[PBE] (11-20) CdZnNF surface (P3m1, trigonal), 10.2 Å film: density of states within about 0.2 eV of the Fermi level = 0.149 states/eV per atom
[LDA] (0 1 0) Ta3CN2 surface (Amm2, orthorhombic), 4.6 Å film: density of states within about 0.2 eV of the Fermi level = 1.063 states/eV per atom